Simulation summary

compound  space group  functional  result
VMn2Fe5  I4/mmm  r²SCAN  modulus of the manganese nuclear quadrupole coupling e²Qq/h 4.12 MHz; highest NQR transition frequency for Mn 1.24 MHz
KLiBiF₆  P-31c  r²SCAN  modulus of the lithium nuclear quadrupole coupling e²Qq/h 0.040 MHz; highest NQR transition frequency for Li 0.020 MHz; zz component of the Bi electric-field-gradient tensor in its principal axis system 8.40 ×10²¹ V/m²; Bi quadrupolar asymmetry parameter η_Q 0.00; modulus of the bismuth nuclear quadrupole coupling e²Qq/h 85.7 MHz; highest NQR transition frequency for Bi 14.3 MHz